Relaxed structures from a DFT study of Pt on Mg's site in Mg3CdTe4 (P-43m)

They can include metastable forms and reference structures, such as a clean host or a free molecule. Learned potentials proposed many of the starting structures, and made any amorphous part.

A periodic cell (Cd6Mg17PtTe24, charge +1, net moment 1 μB), relaxed in HSE06 with forces of up to 0.11 eV/Å left:
48
Lattice="6.4584 -6.4584 6.4584 6.4584 -6.4584 -6.4584 6.4584 12.9167 0" pbc="T T T"
Cd 6.433 -6.404 -6.31
Te 8.096 1.673 -4.786
Te 11.295 4.785 -4.782
Te 8.172 -4.891 -4.528
Pt 6.47 -3.235 -3.492
Mg 9.751 0.026 -3.306
Mg 9.64 6.434 -3.304
Mg 12.985 3.195 -3.228
Mg 9.863 -6.626 -3.124
Te 4.936 -4.698 -1.921
Te 7.996 -1.759 -1.925
Te 14.584 -1.627 -1.655
Te 8.155 -8.148 -1.571
Te 11.382 -4.911 -1.581
Te 11.297 1.623 -1.644
Te 4.784 1.693 -1.57
Te 8.095 4.833 -1.646
Te 11.302 -11.237 -1.537
Cd 6.465 -6.41 -0.135
Mg 9.665 -3.286 -0.129
Mg 3.267 -3.173 -0.129
Cd 6.475 -0.052 -0.137
Mg 16.157 -3.231 -0.013
Cd 12.907 -0.037 -0.017
Mg 9.695 3.228 -0.015
Cd 6.49 6.49 -0.014
Mg 9.707 -9.705 0.159
Cd 12.958 -6.524 0.156
Mg 3.231 3.249 0.156
Te 8.042 -4.779 1.559
Te 4.894 -1.681 1.558
Te 11.209 -1.675 1.56
Te 8.117 1.539 1.559
Te 11.275 4.919 1.556
Te 8.181 8.135 1.563
Te 14.471 1.636 1.666
Te 4.922 4.82 1.67
Te 11.222 -8.032 1.947
Mg 12.865 -3.194 3.225
Mg 9.675 -0.058 3.246
Mg 6.542 3.153 3.225
Mg 12.849 3.301 3.22
Mg 9.718 6.517 3.246
Mg 9.531 -6.287 3.343
Mg 6.467 -3.229 3.26
Te 11.271 1.624 4.805
Te 8.09 -1.68 4.921
Te 14.467 4.905 4.87

A periodic cell (Cd6Mg17PtTe24, net moment 2 μB), relaxed in HSE06 with forces of up to 0.11 eV/Å left:
48
Lattice="6.4584 -6.4584 6.4584 6.4584 -6.4584 -6.4584 6.4584 12.9167 0" pbc="T T T"
Cd 6.468 -6.412 -6.366
Te 11.329 -1.634 -4.805
Te 8.091 1.635 -4.801
Te 11.285 4.818 -4.796
Te 8.175 -4.867 -4.702
Pt 6.467 -3.245 -3.483
Mg 9.773 -6.536 -3.17
Mg 9.662 -0.048 -3.243
Mg 12.933 3.202 -3.232
Mg 9.717 6.505 -3.238
Te 4.932 -4.673 -1.779
Te 7.986 -1.787 -1.787
Te 8.115 4.847 -1.653
Te 11.29 -11.264 -1.578
Te 11.338 -4.868 -1.597
Te 14.571 -1.644 -1.644
Te 11.265 1.6 -1.649
Te 4.82 1.66 -1.608
Te 14.563 4.794 -1.612
Cd 6.446 -6.396 -0.098
Mg 9.658 -3.266 -0.062
Mg 3.259 -3.196 -0.057
Cd 6.481 -0.07 -0.096
Mg 16.149 -3.234 0.014
Cd 12.907 -0.024 -0.01
Mg 9.69 3.225 -0.012
Cd 6.478 6.47 -0.009
Cd 12.908 -6.524 0.098
Mg 3.241 3.231 0.067
Mg 16.143 3.227 0.073
Te 8.062 -4.809 1.613
Te 4.862 -1.654 1.612
Te 11.235 -1.656 1.601
Te 8.097 1.58 1.585
Te 11.281 4.876 1.581
Te 8.139 8.108 1.603
Te 14.508 1.627 1.652
Te 11.214 -8.063 1.778
Mg 12.901 -3.209 3.223
Mg 9.669 -0.025 3.24
Mg 6.494 3.183 3.223
Mg 12.881 3.267 3.219
Mg 9.711 6.479 3.241
Mg 9.608 -6.384 3.293
Mg 6.46 -3.233 3.251
Te 11.272 1.632 4.818
Te 8.089 -1.657 4.876
Te 14.498 4.857 4.855

A periodic cell (Cd6Mg17PtTe24, charge -1, net moment 1 μB), relaxed in HSE06:
48
Lattice="6.4584 -6.4584 6.4584 6.4584 -6.4584 -6.4584 6.4584 12.9167 0" pbc="T T T"
Cd 6.522 -6.414 -6.358
Te 11.293 -1.625 -4.818
Te 11.287 4.787 -4.838
Te 8.085 -4.83 -4.654
Mg 9.697 0.046 -3.252
Mg 9.734 -6.523 -3.246
Pt 6.459 -3.251 -3.236
Mg 12.966 3.237 -3.235
Mg 9.657 6.398 -3.249
Te 8.063 -1.639 -1.822
Te 11.283 8.089 -1.819
Te 14.544 -1.633 -1.661
Te 11.302 -11.28 -1.583
Te 8.149 -8.132 -1.6
Te 11.293 -4.866 -1.621
Te 4.752 1.659 -1.604
Te 11.298 1.662 -1.64
Te 8.051 4.78 -1.646
Mg 3.285 -3.26 -0.117
Mg 9.603 -3.212 -0.126
Cd 6.491 -0.052 -0.132
Cd 12.863 6.497 -0.139
Mg 16.138 -3.237 -0.025
Cd 12.889 -0.018 -0.006
Mg 9.674 3.224 0.012
Cd 6.466 6.458 -0.005
Mg 9.747 -9.678 0.111
Cd 12.835 -6.532 0.109
Mg 3.157 3.203 0.104
Te 8.043 -4.809 1.561
Te 14.527 -4.802 1.617
Te 4.856 -1.668 1.563
Te 11.213 -1.658 1.59
Te 8.072 1.596 1.61
Te 14.521 1.606 1.636
Te 11.281 4.853 1.607
Te 8.131 8.103 1.594
Te 11.284 -8.117 1.825
Mg 9.623 -6.411 3.215
Mg 12.843 -3.251 3.213
Mg 6.45 -3.239 3.222
Mg 9.643 -0.037 3.237
Mg 6.445 3.192 3.225
Mg 12.905 3.247 3.214
Mg 9.708 6.484 3.238
Te 11.27 1.616 4.798
Te 14.518 4.842 4.829
Te 8.054 -1.653 4.873

A periodic cell (Cd6Mg17PtTe24, charge -2), relaxed in HSE06:
48
Lattice="6.4584 -6.4584 6.4584 6.4584 -6.4584 -6.4584 6.4584 12.9167 0" pbc="T T T"
Te 11.294 4.833 -4.86
Te 8.009 -4.751 -4.766
Te 11.239 -1.631 -4.836
Mg 9.612 -6.42 -3.3
Pt 6.441 -3.254 -3.233
Mg 12.867 -3.224 -3.235
Mg 9.594 -0.048 -3.191
Mg 12.907 3.247 -3.236
Mg 9.758 6.49 -3.196
Te 4.889 -4.77 -1.706
Te 11.228 -4.804 -1.66
Te 7.999 -1.714 -1.718
Te 11.26 1.628 -1.651
Te 8.093 4.811 -1.656
Te 8.129 11.241 -1.664
Te 14.536 -1.643 -1.638
Te 4.807 1.615 -1.633
Te 14.541 4.822 -1.637
Mg 9.595 -3.187 -0.051
Cd 6.517 -0.066 -0.062
Cd 12.847 6.507 -0.056
Mg 9.738 -9.632 0.016
Cd 12.768 -6.511 0.014
Mg 3.3 -3.283 -0.042
Mg 16.135 -3.24 0.017
Cd 0.131 0.033 0.005
Cd 12.901 0.006 0.005
Mg 3.159 3.163 0.018
Mg 9.679 3.224 0.009
Cd 6.459 6.431 0.01
Te 8.083 -4.839 1.63
Te 14.519 -4.848 1.604
Te 4.815 -1.626 1.63
Te 11.264 -1.643 1.63
Te 8.072 1.647 1.646
Te 14.572 1.616 1.614
Te 8.09 8.085 1.634
Te 11.348 -8.186 1.697
Te 11.284 4.798 1.65
Mg 9.741 -6.512 3.155
Mg 12.896 -3.266 3.225
Mg 6.449 -3.232 3.214
Mg 9.661 -0.01 3.231
Mg 12.944 3.203 3.221
Mg 9.697 6.457 3.235
Te 8.07 -1.626 4.829
Te 11.281 1.622 4.824
Te 11.291 8.075 4.83

A periodic cell (Cd6Mg17PtTe24, charge +4), relaxed in HSE06:
48
Lattice="6.4584 -6.4584 6.4584 6.4584 -6.4584 -6.4584 6.4584 12.9167 0" pbc="T T T"
Te 8.052 1.655 -4.758
Te 11.297 4.801 -4.753
Te 7.914 -4.661 -4.664
Mg 9.81 0.067 -3.38
Mg 9.554 6.402 -3.368
Pt 6.437 -3.215 -3.181
Mg 12.946 3.153 -3.228
Mg 9.737 -6.517 -3.119
Te 4.93 -4.703 -1.779
Te 7.97 -1.75 -1.79
Te 11.319 -4.866 -1.616
Te 14.574 -1.644 -1.612
Te 11.278 1.599 -1.638
Te 4.798 1.669 -1.62
Te 14.556 4.8 -1.623
Te 8.088 4.852 -1.637
Cd 13.093 -6.401 -0.05
Cd 19.165 -0.063 -0.051
Mg 9.685 3.228 -0.064
Mg 9.774 -3.335 0.049
Mg 16.136 -3.233 0.027
Mg 3.127 -3.112 0.048
Cd 12.921 -0.028 -0.029
Mg 16.072 3.095 -0.015
Mg 3.279 3.368 -0.018
Cd 6.446 6.476 -0.028
Cd 6.349 0.104 0.073
Cd 13.005 6.357 0.073
Te 8.092 -4.836 1.613
Te 4.805 -1.617 1.621
Te 11.244 -1.615 1.594
Te 8.146 1.592 1.574
Te 11.217 4.866 1.579
Te 8.116 8.075 1.59
Te 14.455 1.684 1.67
Te 4.9 4.77 1.669
Te 11.416 -8.233 1.783
Mg 6.45 -3.228 3.209
Mg 12.874 -3.152 3.231
Mg 9.712 0.011 3.235
Mg 6.557 3.174 3.243
Mg 12.802 3.282 3.247
Mg 9.651 6.454 3.231
Mg 9.617 -6.392 3.341
Te 4.811 -4.79 4.803
Te 8.085 -1.661 4.801
Te 14.491 4.875 4.844
Te 11.251 1.641 4.854

A periodic cell (Cd6Mg17PtTe24, charge +2, net moment 2 μB), relaxed in HSE06 with forces of up to 0.11 eV/Å left:
48
Lattice="6.4584 -6.4584 6.4584 6.4584 -6.4584 -6.4584 6.4584 12.9167 0" pbc="T T T"
Te 8.082 1.673 -4.79
Te 11.296 4.776 -4.788
Te 8.009 -4.791 -4.585
Mg 9.793 0.069 -3.346
Mg 9.588 6.385 -3.344
Pt 6.459 -3.23 -3.21
Mg 12.98 3.187 -3.231
Mg 9.779 -6.561 -3.145
Te 4.894 -4.781 -1.856
Te 8.024 -1.678 -1.858
Te 11.291 -11.244 -1.598
Te 8.154 -8.144 -1.584
Te 11.346 -4.896 -1.607
Te 14.578 -1.632 -1.649
Te 11.302 1.627 -1.642
Te 4.77 1.683 -1.58
Te 8.079 4.82 -1.645
Mg 9.697 -3.294 -0.074
Mg 3.224 -3.17 -0.073
Cd 6.499 -6.486 -0.05
Mg 16.149 -3.236 -0.019
Cd 6.427 0.02 -0.047
Cd 12.917 -0.031 -0.026
Mg 9.69 3.225 -0.034
Cd 6.469 6.476 -0.025
Cd 13.02 -6.475 0.054
Cd 19.275 0.002 0.053
Mg 16.165 3.165 0.106
Mg 3.216 3.287 0.107
Te 8.077 -4.817 1.574
Te 11.228 -1.659 1.563
Te 4.845 -1.649 1.576
Te 8.127 1.564 1.575
Te 11.254 4.89 1.571
Te 8.151 8.11 1.564
Te 14.476 1.65 1.659
Te 4.904 4.801 1.66
Te 11.363 -8.129 1.88
Mg 6.461 -3.233 3.223
Mg 12.857 -3.196 3.225
Mg 9.694 -0.044 3.233
Mg 6.537 3.168 3.229
Mg 12.84 3.282 3.225
Mg 9.688 6.496 3.232
Mg 9.599 -6.36 3.324
Te 11.267 1.622 4.811
Te 14.487 4.886 4.85
Te 8.09 -1.679 4.859

A periodic cell (Cd6Mg17PtTe24), relaxed in HSE06:
48
Lattice="6.4584 -6.4584 6.4584 6.4584 -6.4584 -6.4584 6.4584 12.9167 0" pbc="T T T"
Cd 6.487 -6.385 -6.269
Te 11.356 -1.615 -4.799
Te 11.302 4.749 -4.822
Te 8.114 -4.861 -4.468
Mg 9.793 0.133 -3.319
Mg 9.585 6.322 -3.319
Mg 9.843 -6.604 -3.176
Pt 6.461 -3.234 -3.223
Mg 13.032 3.232 -3.232
Te 8.104 -1.606 -1.974
Te 11.274 8.059 -1.972
Te 14.57 -1.614 -1.674
Te 8.205 -8.155 -1.551
Te 11.364 -4.906 -1.586
Te 11.341 1.687 -1.635
Te 8.041 4.763 -1.638
Te 11.321 -11.247 -1.527
Te 4.722 1.691 -1.548
Cd 6.428 -6.411 -0.192
Mg 3.304 -3.231 -0.196
Mg 9.617 -3.233 -0.196
Cd 6.499 -0.056 -0.189
Mg 16.148 -3.234 -0.052
Cd 12.89 -0.036 -0.016
Mg 9.689 3.224 0.012
Cd 6.494 6.484 -0.015
Mg 9.766 -9.694 0.212
Cd 12.89 -6.547 0.193
Mg 3.158 3.228 0.212
Te 8.029 -4.778 1.515
Te 4.894 -1.688 1.516
Te 14.533 -4.756 1.635
Te 11.187 -1.678 1.554
Te 8.091 1.549 1.576
Te 11.289 4.904 1.571
Te 8.191 8.132 1.554
Te 14.481 1.609 1.657
Te 11.266 -8.065 1.999
Mg 6.461 -3.234 3.237
Mg 12.805 -3.238 3.225
Mg 9.644 -0.07 3.247
Mg 6.503 3.166 3.224
Mg 12.874 3.285 3.219
Mg 9.736 6.523 3.244
Mg 9.538 -6.315 3.289
Te 11.271 1.607 4.786
Te 8.059 -1.678 4.932
Te 14.473 4.896 4.867

A periodic cell (Cd6Mg17PtTe24, charge +1, net moment 3 μB), relaxed in HSE06:
48
Lattice="6.4584 -6.4584 6.4584 6.4584 -6.4584 -6.4584 6.4584 12.9167 0" pbc="T T T"
Te 11.313 -1.646 -4.815
Te 8.081 1.642 -4.803
Te 11.298 4.81 -4.803
Te 7.991 -4.75 -4.738
Mg 9.685 -0.021 -3.273
Mg 9.695 6.474 -3.273
Mg 9.67 -6.46 -3.185
Pt 6.457 -3.229 -3.225
Mg 12.936 3.192 -3.23
Te 4.931 -4.747 -1.707
Te 7.992 -1.719 -1.709
Te 11.271 1.597 -1.653
Te 8.113 4.849 -1.655
Te 11.299 -4.855 -1.621
Te 14.565 -1.645 -1.639
Te 4.806 1.66 -1.607
Te 14.573 4.791 -1.611
Cd 6.501 -6.476 -0.002
Cd 12.976 -6.464 0.002
Mg 9.682 -3.28 -0.012
Mg 3.239 -3.186 -0.013
Mg 16.149 -3.234 0.008
Cd 6.421 0.005 -0.001
Cd 12.921 -0.018 -0.018
Cd 19.324 -0.002 0.003
Mg 9.69 3.223 -0.035
Mg 16.163 3.177 0.028
Mg 3.216 3.276 0.03
Cd 6.465 6.462 -0.018
Te 8.111 -4.851 1.642
Te 4.808 -1.614 1.645
Te 11.257 -1.645 1.597
Te 8.105 1.608 1.596
Te 14.525 1.64 1.642
Te 11.273 4.843 1.595
Te 8.122 8.096 1.597
Te 11.384 -8.167 1.716
Mg 6.461 -3.232 3.219
Mg 12.9 -3.2 3.23
Mg 9.7 -0.003 3.217
Mg 6.489 3.199 3.226
Mg 12.889 3.252 3.225
Mg 9.681 6.456 3.217
Mg 9.708 -6.46 3.274
Te 8.08 -8.069 4.836
Te 4.826 -4.822 4.813
Te 8.097 -1.643 4.811
Te 11.278 1.636 4.822

A periodic cell (Cd6Mg17PtTe24, charge +4), relaxed in DD-RSH-CAM:
48
Lattice="6.4584 -6.4584 6.4584 6.4584 -6.4584 -6.4584 6.4584 12.9167 0" pbc="T T T"
Te 8.055 1.664 -4.757
Te 11.294 4.794 -4.751
Te 7.921 -4.643 -4.649
Mg 9.814 0.077 -3.388
Mg 9.55 6.392 -3.376
Pt 6.435 -3.214 -3.179
Mg 12.945 3.151 -3.228
Mg 9.742 -6.522 -3.11
Te 4.918 -4.688 -1.793
Te 7.982 -1.767 -1.804
Te 11.316 -4.859 -1.621
Te 14.578 -1.647 -1.616
Te 11.273 1.604 -1.641
Te 4.794 1.675 -1.622
Te 8.093 4.847 -1.639
Te 14.561 4.793 -1.625
Cd 13.096 -6.399 -0.052
Cd 19.162 -0.066 -0.054
Mg 9.685 3.228 -0.061
Mg 16.136 -3.232 0.024
Cd 12.92 -0.029 -0.028
Mg 16.069 3.084 -0.023
Mg 3.282 3.378 -0.026
Cd 6.446 6.477 -0.028
Mg 9.779 -3.343 0.057
Mg 3.122 -3.105 0.055
Cd 6.349 0.106 0.074
Cd 13.005 6.354 0.075
Te 8.095 -4.834 1.618
Te 4.801 -1.619 1.627
Te 11.239 -1.62 1.599
Te 8.148 1.597 1.578
Te 11.213 4.861 1.583
Te 8.121 8.078 1.595
Te 14.461 1.689 1.676
Te 4.894 4.764 1.676
Te 11.408 -8.249 1.795
Mg 6.45 -3.228 3.209
Mg 12.875 -3.151 3.231
Mg 9.711 0.013 3.232
Mg 6.56 3.176 3.242
Mg 12.799 3.28 3.247
Mg 9.65 6.451 3.23
Mg 9.614 -6.387 3.351
Te 4.808 -4.788 4.795
Te 8.089 -1.662 4.792
Te 11.245 1.643 4.849
Te 14.494 4.869 4.839

A periodic cell (Cd6Mg17PtTe24, charge +3, net moment 1 μB), relaxed in DD-RSH-CAM:
48
Lattice="6.4584 -6.4584 6.4584 6.4584 -6.4584 -6.4584 6.4584 12.9167 0" pbc="T T T"
Te 8.101 1.63 -4.766
Te 11.279 4.823 -4.762
Te 8.094 -4.652 -4.617
Mg 9.826 0.016 -3.373
Mg 9.556 6.44 -3.367
Pt 6.456 -3.237 -3.247
Mg 12.925 3.182 -3.232
Mg 9.804 -6.527 -3.119
Te 4.829 -4.599 -1.823
Te 8.084 -1.863 -1.838
Te 11.273 1.598 -1.651
Te 8.107 4.848 -1.654
Te 11.258 -11.226 -1.629
Te 8.095 -8.088 -1.643
Te 11.393 -4.92 -1.579
Te 14.589 -1.655 -1.635
Te 4.83 1.628 -1.643
Mg 9.69 3.224 -0.055
Cd 6.486 -6.461 -0.031
Mg 9.803 -3.382 0.039
Mg 16.151 -3.234 0.015
Mg 3.113 -3.084 0.044
Cd 6.436 -0.01 -0.035
Cd 12.912 -0.045 -0.039
Mg 16.034 3.128 -0.009
Mg 3.354 3.329 -0.016
Cd 6.474 6.49 -0.039
Cd 13.077 -6.523 0.056
Cd 19.22 0.053 0.054
Te 8.079 -4.835 1.605
Te 11.254 -1.655 1.601
Te 4.842 -1.632 1.608
Te 8.152 1.548 1.55
Te 11.226 4.901 1.551
Te 8.12 8.105 1.606
Te 14.427 1.686 1.658
Te 4.955 4.764 1.661
Te 11.287 -8.257 1.846
Mg 6.461 -3.234 3.226
Mg 12.911 -3.188 3.219
Mg 9.711 -0.021 3.232
Mg 6.582 3.136 3.236
Mg 12.797 3.312 3.233
Mg 9.669 6.474 3.233
Mg 9.577 -6.396 3.346
Te 8.122 -1.697 4.826
Te 11.253 1.643 4.824
Te 14.442 4.91 4.878

A periodic cell (Cd6Mg17PtTe24, charge +2), relaxed in DD-RSH-CAM with forces of up to 0.14 eV/Å left:
48
Lattice="6.4584 -6.4584 6.4584 6.4584 -6.4584 -6.4584 6.4584 12.9167 0" pbc="T T T"
Cd 6.367 -6.306 -6.299
Te 8.112 1.606 -4.767
Te 11.27 4.851 -4.761
Te 8.216 -4.68 -4.574
Pt 6.462 -3.254 -3.36
Mg 9.8 -0.043 -3.348
Mg 9.58 6.5 -3.342
Mg 12.922 3.207 -3.231
Mg 9.854 -6.532 -3.128
Te 4.798 -4.519 -1.86
Te 8.103 -1.94 -1.881
Te 11.264 1.592 -1.665
Te 8.114 4.854 -1.669
Te 11.253 -11.213 -1.587
Te 8.096 -8.061 -1.645
Te 14.589 -1.66 -1.641
Te 4.833 1.603 -1.648
Te 11.438 -4.955 -1.541
Cd 6.43 -6.359 -0.134
Cd 6.487 -0.112 -0.138
Mg 9.786 -3.387 -0.001
Mg 16.154 -3.232 0.028
Mg 3.121 -3.077 0.008
Cd 12.897 -0.052 -0.039
Mg 9.688 3.223 -0.048
Mg 16.023 3.178 0.024
Mg 3.372 3.285 0.013
Cd 6.489 6.498 -0.039
Cd 13.015 -6.62 0.166
Te 8.13 1.517 1.523
Te 11.245 4.932 1.524
Te 8.054 -4.823 1.592
Te 11.241 -1.674 1.601
Te 4.867 -1.647 1.593
Te 14.406 1.683 1.648
Te 8.131 8.125 1.611
Te 4.98 4.77 1.652
Te 11.18 -8.239 1.911
Mg 6.462 -3.234 3.245
Mg 12.914 -3.211 3.217
Mg 9.689 -0.033 3.239
Mg 6.579 3.112 3.233
Mg 12.799 3.334 3.228
Mg 9.689 6.485 3.242
Mg 9.529 -6.389 3.339
Te 11.252 1.648 4.816
Te 8.125 -1.707 4.87
Te 14.395 4.946 4.911

A periodic cell (Cd6Mg17PtTe24, charge +1, net moment 1 μB), relaxed in DD-RSH-CAM:
48
Lattice="6.4584 -6.4584 6.4584 6.4584 -6.4584 -6.4584 6.4584 12.9167 0" pbc="T T T"
Cd 6.434 -6.404 -6.309
Te 8.1 1.677 -4.784
Te 11.291 4.782 -4.779
Te 8.183 -4.891 -4.517
Pt 6.47 -3.234 -3.505
Mg 9.749 0.025 -3.306
Mg 9.642 6.435 -3.303
Mg 12.984 3.195 -3.228
Mg 9.866 -6.628 -3.121
Te 4.936 -4.687 -1.931
Te 7.996 -1.77 -1.935
Te 14.588 -1.632 -1.659
Te 8.16 -8.153 -1.575
Te 11.38 -4.906 -1.585
Te 11.292 1.626 -1.648
Te 4.781 1.699 -1.573
Te 8.099 4.829 -1.65
Te 11.298 -11.233 -1.54
Cd 6.465 -6.41 -0.135
Mg 9.664 -3.288 -0.13
Mg 3.268 -3.173 -0.129
Cd 6.474 -0.052 -0.136
Mg 16.157 -3.231 -0.013
Cd 12.906 -0.037 -0.017
Mg 9.695 3.228 -0.015
Cd 6.49 6.49 -0.014
Mg 9.707 -9.704 0.16
Cd 12.957 -6.524 0.157
Mg 3.232 3.248 0.157
Te 8.045 -4.775 1.564
Te 4.89 -1.685 1.562
Te 11.205 -1.68 1.563
Te 8.119 1.544 1.562
Te 11.272 4.915 1.56
Te 8.185 8.139 1.567
Te 14.476 1.64 1.671
Te 4.917 4.816 1.674
Te 11.211 -8.032 1.958
Mg 12.866 -3.194 3.224
Mg 9.674 -0.057 3.246
Mg 6.542 3.154 3.224
Mg 12.848 3.3 3.22
Mg 9.718 6.516 3.245
Mg 9.529 -6.284 3.346
Mg 6.467 -3.229 3.26
Te 11.266 1.627 4.801
Te 8.095 -1.684 4.918
Te 14.471 4.901 4.867

A periodic cell (Cd6Mg17PtTe24, net moment 2 μB), relaxed in DD-RSH-CAM:
48
Lattice="6.4584 -6.4584 6.4584 6.4584 -6.4584 -6.4584 6.4584 12.9167 0" pbc="T T T"
Cd 6.468 -6.412 -6.365
Te 11.323 -1.637 -4.801
Te 8.097 1.638 -4.796
Te 11.282 4.814 -4.79
Te 8.178 -4.862 -4.695
Pt 6.465 -3.246 -3.482
Mg 9.773 -6.537 -3.172
Mg 9.662 -0.048 -3.24
Mg 12.935 3.203 -3.231
Mg 9.717 6.506 -3.239
Te 4.927 -4.671 -1.782
Te 7.989 -1.793 -1.791
Te 14.576 -1.647 -1.65
Te 11.262 1.606 -1.654
Te 8.12 4.844 -1.659
Te 11.285 -11.262 -1.581
Te 11.333 -4.865 -1.603
Te 4.815 1.663 -1.614
Te 14.568 4.793 -1.616
Cd 6.446 -6.396 -0.097
Mg 9.657 -3.267 -0.062
Mg 3.259 -3.196 -0.057
Cd 6.481 -0.07 -0.097
Mg 16.149 -3.233 0.015
Cd 12.907 -0.025 -0.011
Mg 9.69 3.226 -0.011
Cd 6.478 6.469 -0.01
Cd 12.909 -6.523 0.096
Mg 3.241 3.23 0.067
Mg 16.143 3.227 0.073
Te 8.065 -4.805 1.619
Te 4.859 -1.659 1.615
Te 11.229 -1.659 1.605
Te 8.103 1.584 1.589
Te 11.278 4.872 1.588
Te 8.142 8.112 1.606
Te 14.51 1.632 1.655
Te 11.211 -8.068 1.781
Mg 12.901 -3.209 3.222
Mg 9.669 -0.025 3.243
Mg 6.493 3.183 3.223
Mg 12.882 3.268 3.219
Mg 9.711 6.481 3.24
Mg 9.608 -6.384 3.292
Mg 6.458 -3.234 3.252
Te 11.269 1.639 4.813
Te 8.092 -1.663 4.872
Te 14.503 4.855 4.852

A periodic cell (Cd6Mg17PtTe24, charge -1, net moment 1 μB), relaxed in DD-RSH-CAM:
48
Lattice="6.4584 -6.4584 6.4584 6.4584 -6.4584 -6.4584 6.4584 12.9167 0" pbc="T T T"
Cd 6.52 -6.415 -6.362
Te 11.288 -1.625 -4.818
Te 11.281 4.785 -4.835
Te 8.096 -4.835 -4.663
Mg 9.734 -6.519 -3.245
Pt 6.454 -3.247 -3.237
Mg 9.697 0.047 -3.248
Mg 12.964 3.239 -3.237
Mg 9.656 6.399 -3.246
Te 8.078 -1.635 -1.814
Te 11.27 8.081 -1.81
Te 14.547 -1.635 -1.662
Te 11.293 -11.277 -1.588
Te 8.146 -8.135 -1.607
Te 11.294 -4.857 -1.625
Te 4.756 1.659 -1.611
Te 11.296 1.669 -1.645
Te 8.054 4.773 -1.649
Mg 3.284 -3.263 -0.116
Mg 9.606 -3.21 -0.121
Cd 6.49 -0.053 -0.127
Cd 12.866 6.496 -0.131
Mg 16.137 -3.236 -0.024
Cd 12.886 -0.017 -0.008
Mg 9.675 3.223 0.012
Cd 6.468 6.457 -0.007
Mg 9.742 -9.672 0.107
Cd 12.837 -6.529 0.103
Mg 3.161 3.197 0.101
Te 8.048 -4.805 1.57
Te 14.531 -4.798 1.619
Te 4.851 -1.673 1.572
Te 11.217 -1.664 1.596
Te 8.072 1.602 1.613
Te 14.523 1.608 1.638
Te 11.279 4.845 1.61
Te 8.132 8.107 1.601
Te 11.269 -8.109 1.812
Mg 9.625 -6.415 3.214
Mg 12.846 -3.253 3.213
Mg 6.45 -3.239 3.224
Mg 9.644 -0.038 3.234
Mg 6.445 3.198 3.222
Mg 12.904 3.243 3.215
Mg 9.708 6.483 3.235
Te 11.265 1.617 4.796
Te 14.521 4.835 4.824
Te 8.062 -1.656 4.869

A periodic cell (Cd6Mg17PtTe24, charge -2), relaxed in DD-RSH-CAM:
48
Lattice="6.4584 -6.4584 6.4584 6.4584 -6.4584 -6.4584 6.4584 12.9167 0" pbc="T T T"
Te 11.291 4.828 -4.854
Te 8.012 -4.746 -4.76
Te 11.232 -1.634 -4.831
Mg 9.612 -6.42 -3.302
Pt 6.439 -3.255 -3.232
Mg 12.867 -3.224 -3.236
Mg 9.594 -0.047 -3.188
Mg 12.908 3.248 -3.235
Mg 9.758 6.491 -3.198
Te 4.884 -4.768 -1.709
Te 11.222 -4.801 -1.666
Te 1.676 -1.678 -1.668
Te 8.002 -1.72 -1.722
Te 11.257 1.634 -1.656
Te 8.098 4.808 -1.662
Te 14.541 -1.646 -1.644
Te 4.802 1.618 -1.638
Te 14.546 4.82 -1.64
Mg 9.595 -3.188 -0.05
Cd 6.517 -0.066 -0.064
Cd 12.847 6.506 -0.055
Mg 9.738 -9.632 0.016
Cd 12.769 -6.511 0.013
Mg 3.3 -3.283 -0.042
Mg 16.136 -3.239 0.018
Cd 0.132 0.033 0.006
Cd 12.901 0.005 0.004
Mg 3.159 3.162 0.018
Mg 9.679 3.224 0.01
Cd 6.459 6.43 0.009
Te 8.086 -4.835 1.637
Te 14.525 -4.845 1.609
Te 4.813 -1.631 1.633
Te 11.258 -1.646 1.635
Te 14.575 1.621 1.617
Te 8.092 8.09 1.637
Te 11.345 -8.19 1.7
Te 8.078 1.65 1.65
Te 11.281 4.793 1.657
Mg 9.741 -6.512 3.154
Mg 12.896 -3.266 3.225
Mg 6.447 -3.233 3.215
Mg 9.661 -0.009 3.233
Mg 12.946 3.204 3.222
Mg 9.697 6.458 3.234
Te 8.073 -1.632 4.824
Te 11.278 1.629 4.82
Te 11.286 8.077 4.827

A periodic cell (Cd6Mg17PtTe24, charge +2, net moment 2 μB), relaxed in DD-RSH-CAM with forces of up to 0.12 eV/Å left:
48
Lattice="6.4584 -6.4584 6.4584 6.4584 -6.4584 -6.4584 6.4584 12.9167 0" pbc="T T T"
Te 8.085 1.678 -4.788
Te 11.292 4.771 -4.785
Te 8.013 -4.783 -4.576
Mg 9.793 0.07 -3.348
Mg 9.588 6.383 -3.347
Pt 6.458 -3.23 -3.21
Mg 12.979 3.186 -3.231
Mg 9.78 -6.56 -3.142
Te 4.889 -4.771 -1.865
Te 8.027 -1.688 -1.866
Te 14.581 -1.637 -1.653
Te 11.286 -11.241 -1.603
Te 8.159 -8.149 -1.587
Te 11.343 -4.891 -1.611
Te 11.297 1.63 -1.647
Te 4.767 1.689 -1.583
Te 8.084 4.817 -1.649
Mg 9.698 -3.297 -0.072
Mg 3.222 -3.168 -0.071
Cd 6.501 -6.487 -0.049
Mg 16.149 -3.235 -0.019
Cd 6.426 0.021 -0.046
Cd 12.917 -0.031 -0.026
Mg 9.69 3.225 -0.033
Cd 6.468 6.476 -0.025
Cd 13.022 -6.474 0.053
Cd 19.273 0.001 0.052
Mg 16.165 3.162 0.105
Mg 3.217 3.29 0.105
Te 8.082 -4.814 1.58
Te 4.84 -1.651 1.582
Te 11.223 -1.663 1.566
Te 8.13 1.568 1.579
Te 11.25 4.886 1.575
Te 8.156 8.115 1.568
Te 14.481 1.654 1.663
Te 4.899 4.796 1.665
Te 11.36 -8.137 1.888
Mg 6.461 -3.233 3.223
Mg 12.858 -3.195 3.224
Mg 9.694 -0.043 3.232
Mg 6.538 3.169 3.228
Mg 12.839 3.281 3.225
Mg 9.687 6.495 3.231
Mg 9.599 -6.359 3.327
Te 11.262 1.625 4.807
Te 14.492 4.881 4.845
Te 8.095 -1.683 4.854
